First-principles data

Si, Ga-C pair (Ga_Si–C_i), charge 0, spin 1/2, about C2v symmetry, nucleus: Si with 1 C at 1.82 Å and 3 Si at 2.33 to 2.46 Å, 1.82 Å from the atom with the most spin, mean of 2 alike by r2SCAN on HSE06 geometries (remark: the isotropic part lacks core polarization) → isotropic ²⁹Si hyperfine coupling a 32.6 MHz, axial ²⁹Si hyperfine coupling b (A∥ = a + 2b) -0.82 MHz